Calculated properties

formula & case & functional & Bader charge of Hf (ground state) [e] & Bader charge of Hf (with the core hole, counting its charge) [e] & range of the initial-state Hf 4f7/2 shifts over the like atoms (highest less lowest) [eV] \\
\hline
clean monoclinic HfO$_2$(-111) slab & surface Hf atom (bonded to 6 O, and to N of the adsorbate; 1.0 Å below the adsorbate-free surface's top heavy atom; one of 2 alike) beside intact adsorbed SiH(NMe2)3, θ = 0.76 nm⁻² & r2SCAN on r2SCAN+rVV10 geometries & 2.64 & 2.76 & 0.17 \\